Calculated properties

Calculations on Pd13Sn2 (space group P-1) with DFT (PBEsol) yield a θ_D from elastic constants of 288.8 K.

Calculations on Ta3IrRu3Al (space group I4mm) with PET-OMat-S (machine-learned potential) yield a θ_D from elastic constants of 305.2 K.

Calculations on Cs3Rb2CuBiSb (space group R3m) with r2SCAN meta-GGA yield a θ_D from elastic constants of 112.8 K.

With DFT (PBEsol), we obtain for W2PtPd3 (space group Pmm2) a θ_D from elastic constants of 382.3 K.

With r2SCAN meta-GGA, we obtain for RbCdInI5Br (space group P1) a θ_D from elastic constants of 97.85 K.

With DFT (PBEsol), we obtain for Li2TlAsI6 (space group R-3) a θ_D from elastic constants of 128.1 K.

With DFT (PBEsol), we obtain for Au8SiGeO8 (space group P-4) (remark: doubtful: two programs disagree under PBEsol) a θ_D from elastic constants of 122.6 K.

With DFT (PBEsol), we obtain for Sc2RuPd (space group P4/mmm) a θ_D from elastic constants of 378.5 K.

Calculations on Ir5Cu2 (space group Immm) with PET-OMAD-S (machine-learned potential) yield a θ_D from elastic constants of 382.4 K.

Calculations on HfSb3 (space group Cmcm) with PET-OMat-S (machine-learned potential) yield a θ_D from elastic constants of 220.6 K.

With DFT (PBEsol), we obtain for PdCuSn2 (space group P-3m1) a θ_D from elastic constants of 248.5 K.

Calculations on Ga2Ge2O7 (space group C2/c) with SevenNet-l3i5 (machine-learned potential) yield a θ_D from elastic constants of 453.4 K.

With PET-OMAD-S (machine-learned potential), we obtain for LiCuAg2Cl4 (space group I-42m) a θ_D from elastic constants of 102.8 K.

Calculations on Y6Ru5Ag (space group Immm) with DFT (PBEsol) yield a θ_D from elastic constants of 295.2 K.

With PET-MAD-S 1.6 (machine-learned potential), we obtain for Ga2Al2AsSb3 (space group Cm) a θ_D from elastic constants of 278.4 K.

With DFT (PBEsol), we obtain for ordered Hf0.5Zr0.375Ti0.125 (space group Pmn21) a θ_D from elastic constants of 250.6 K.

With PET-OMat-S (machine-learned potential), we obtain for Fe2Pt3Ni4 (space group C2/m) a θ_D from elastic constants of 345.7 K.

Calculations on ordered CoSn0.5Ge0.5 (space group P21/c) with DFT (PBEsol) yield a θ_D from elastic constants of 363.1 K.

With DFT (PBEsol), we obtain for Sc2GeTe (space group R3m) a θ_D from elastic constants of 301.7 K.

Calculations on Ca2AuGe2 (space group C2/m) with DFT (PBEsol) yield a θ_D from elastic constants of 298.6 K.

With DFT (PBEsol), we obtain for Hf2ZrRhAu2Al3 (space group Amm2) a θ_D from elastic constants of 329.0 K.

Calculations on SrCuZn2Ga (space group Imm2) with DFT (PBEsol) yield a θ_D from elastic constants of 263.1 K.

Calculations on Ba4Pb2HfO8 (space group I4/mmm) with SevenNet-0 (machine-learned potential) yield a θ_D from elastic constants of 267.4 K.

With PET-OMAD-S+D3(BJ) (machine-learned potential), we obtain for GaAl3As2P2 (space group Pm) a θ_D from elastic constants of 397.6 K.

With DFT (PBEsol), we obtain for ZrWMoN2 (space group Cc) a θ_D from elastic constants of 504.9 K.

Calculations on TiNi5 (space group Cmmm) with DFT (PBEsol) yield a θ_D from elastic constants of 492.6 K.

With MACE-MPA-0 (machine-learned potential), we obtain for Ti4AgAu5 (space group Cmmm) a θ_D from elastic constants of 221.5 K.

Calculations on YAgSe2 (space group P2/m) with PET-OMat-S (machine-learned potential) yield a θ_D from elastic constants of 214.0 K.

With DFT (PBEsol), we obtain for Ba2Zn2O2SeTe (space group P3m1) a θ_D from elastic constants of 238.4 K.

With MACE-MPA-0 (machine-learned potential), we obtain for BaSr2Lu4O9 (space group R3) a θ_D from elastic constants of 369.3 K.

Calculations on VMnRuCo (space group F-43m) with DFT (PBEsol) yield a θ_D from elastic constants of 460.0 K.

Calculations on NaLiMnI4 (space group I-4) with r2SCAN meta-GGA yield a θ_D from elastic constants of 80.88 K.